Calculated properties

When an In atom (bonded to 6 O; 3.66 Å from the defect) at interstitial H (charge -1; as H on metal; nearest metals Zn at 1.6 Å, Zn at 2.2 Å, Zn at 2.7 Å, In at 2.8 Å and Zn at 3.0 Å) in amorphous InZnO_x (In/Zn = 2/1) is calculated with LAK on r²SCAN geometries (remark: such values missed their lab check, which had only other elements; a learned potential made the glass; usually not the lowest form at this charge; includes a lasting rearrangement of the glass), the ¹¹⁵In C_Q is 162 MHz.